First-principles data

In substituting for Si near the a-SiO2/a-InGaZnO4 interface, 2.1 Å deep in the a-SiO2 layer measured from interface 1, bonded to 4 O
functional: HISS
remark: one site in one model; shallow levels aren't counted; includes a wider rearrangement of the stack; its depth differs with its charge
stable charge with the Fermi level at the VBM of amorphous InGaZnO4: 1 e
stable charge with the Fermi level at the CBM of amorphous InGaZnO4: -1 e

near-interfacial O_i defect in an a-HfO2/a-InGaZnO4 stack, defect 1.6 Å deep in amorphous InGaZnO4 from interface 1, attached to 1 In, 1 O and 1 Zn when its charge is 0, to 1 Hf, 1 In and 1 Zn when it is -2
functional: HSE06
remark: one site in one model; shallow levels aren't counted; includes a wider rearrangement of the stack
stable charge with the Fermi level at the VBM of amorphous InGaZnO4: 0.00 e
stable charge with the Fermi level at the CBM of amorphous InGaZnO4: -2 e

N substituting for O near the a-Al2O3/a-InGaZnO4 interface, a-Al2O3 side of interface 1, d = 2.7 Å
functional: HSE06
remark: one site in one model; shallow levels aren't counted; includes a wider rearrangement of the stack; a more oxidized form may be more stable; its depth differs with its charge
stable charge with the Fermi level at the VBM of amorphous InGaZnO4: 5 e
stable charge with the Fermi level at the CBM of amorphous InGaZnO4: -1 e